Calculated properties

When YScZn10 (space group Pmmm) is calculated with r2SCAN meta-GGA, the colour CIELAB (L*) is 78, the colour CIELAB (a*) is -1, the colour CIELAB (b*) is 0.00 and the colour CIELAB (C*) is 1.
We ran r2SCAN meta-GGA on Ti₃MoIn₂ (space group Cmmm, no. 65) and found that its colour CIELAB (L*) is 79, its colour CIELAB (a*) is 1, its colour CIELAB (b*) is 2 and its colour CIELAB (C*) is 2.